First-principles data

DFT (r2SCAN) gives ZrSi (Cmmm) a mass per unit volume of 5.418 g/cc, a mean nearest-neighbor separation of 2.729 angstrom, a unit cell dimension a of 3.920 angstrom, a unit-cell parameter b of 4.914 angstrom, a unit cell dimension c of 3.797 angstrom and a mean Zr-site bond distance (CN = 12) of 2.992 angstrom. As measured, ZrSi (B27, Pnma) has a density of 5.69 g/cm³ (calculated from X-ray cell).

PET-OMat-S (machine-learned potential) predicts that Y3Sc2Al3N8 (Cm) has a lowest zone-centre optic mode frequency (negative when imaginary) of -46.23 cm-1.